Computed values

boron nitride (BN) (F-43m), Mg_B–Si_B complex, charge +1, spin 1/2, about Cs symmetry, nucleus: B with 4 N at 1.55 to 1.57 Å, 2.7 Å from the atom with the most spin by PBEsol on HSE06 geometries → isotropic ¹¹B hyperfine coupling a -2.64 MHz, axial ¹¹B hyperfine coupling b (A∥ = a + 2b) 0.44 MHz, quadrupole coupling eQVzz/h of ¹¹B -0.14 MHz, net spin on the atom (in its Voronoi cell) -0.001 electrons
β-silicon nitride, B_Si–Mg_Si complex, charge 0, spin 1/2, about C1 symmetry, nucleus: B with 3 N at 1.48 to 1.50 Å, part of the defect, 2.75 Å from the atom with the most spin by HSE06 hybrid DFT (remark: in a test radical the isotropic part was over 25% off the all-electron value) → isotropic ¹¹B hyperfine coupling a 0.04 MHz, axial ¹¹B hyperfine coupling b (A∥ = a + 2b) 0.82 MHz
4H-silicon carbide, B_C–S_C complex, 4H polytype, charge 0, spin 1/2, on the hexagonal site of C and the quasi-cubic site of C, about C1 symmetry, nucleus: B with 4 Si at 1.87 to 1.92 Å, part of the defect, 4.82 Å from the atom with the most spin by HSE06 hybrid DFT (remark: probably depends on the cell's size; in a test radical the isotropic part was over 25% off the all-electron value) → isotropic ¹¹B hyperfine coupling a 0.05 MHz, axial ¹¹B hyperfine coupling b (A∥ = a + 2b) 0.09 MHz
2H-aluminum nitride, B_Al–Si_Al complex, charge 0, spin 1/2, about C1 symmetry, nucleus: B with 3 N at 1.59 Å and 1 Al at 2.46 Å, part of the defect and with the most spin by PBEsol on HSE06 geometries → isotropic ¹¹B hyperfine coupling a 83.2 MHz, axial ¹¹B hyperfine coupling b (A∥ = a + 2b) 29.3 MHz, quadrupole coupling eQVzz/h of ¹¹B 0.30 MHz, net spin on the atom (in its Voronoi cell) 0.421 electrons
diamond cubic silicon, B_Si–Ni_i complex, charge 0, spin 1/2, about Cs symmetry, nucleus: B with 4 Si at 2.07 to 2.17 Å and 1 Ni at 2.10 Å, part of the defect, 2.1 Å from the atom with the most spin by HSE06 hybrid DFT (remark: in a test radical the isotropic part was over 25% off the all-electron value) → isotropic ¹¹B hyperfine coupling a 3.46 MHz, axial ¹¹B hyperfine coupling b (A∥ = a + 2b) -2.59 MHz
cubic diamond (carbon), B_C–Be_C complex, charge 0, spin 1/2, about Cs symmetry, nucleus: B with 3 C at 1.53 to 1.54 Å and 1 Be at 2.03 Å, part of the defect, 2.82 Å from the atom with the most spin by HSE06 hybrid DFT (remark: probably depends on the cell's size; in a test radical the isotropic part was over 25% off the all-electron value) → isotropic ¹¹B hyperfine coupling a -3.06 MHz, axial ¹¹B hyperfine coupling b (A∥ = a + 2b) 1.42 MHz
disilicon dinitride oxide (Si2N2O) (Cmc21), B_Si–P_Si complex, charge -1, spin 1/2, about C1 symmetry, nucleus: B with 1 O at 1.47 Å and 3 N at 1.57 to 1.59 Å, part of the defect, 3.03 Å from the atom with the most spin by DD-PBE0 on HSE06 geometries (remark: this charge is never the stable one) → isotropic ¹¹B hyperfine coupling a 69.4 MHz, axial ¹¹B hyperfine coupling b (A∥ = a + 2b) 6.10 MHz, quadrupole coupling eQVzz/h of ¹¹B -0.25 MHz, net spin on the atom (in its Voronoi cell) 0.056 electrons